Simulation summary

Si (silicon), complex of nickel in an interstitial position and substitutional zinc, charge 0, spin 1, about C3v symmetry, nucleus: Zn with 4 Si at 2.26 to 2.52 Å and 1 Ni at 2.30 Å, part of the defect, 2.3 Å from the atom with the most spin | DFT-HSE06 (remark: the ground state is unsure; the isotropic part lacks core polarization) | zinc-67 hyperfine interaction along the principal axis of weakest coupling: -0.98 MHz | principal component of A(⁶⁷Zn) with the second-largest absolute value: -0.98 MHz | ⁶⁷Zn principal hyperfine coupling constant (largest in magnitude): -11.3 MHz